Calculated properties

| Formula | Space group | Functional | Difference between the lowest direct and fundamental band gaps (E_dir − Eg) in DD-r2SCANH [eV] |
|---|---|---|---|
| KBaSnNbO6 | F-43m | DD-r2SCANH with spin-orbit coupling | 0.00 |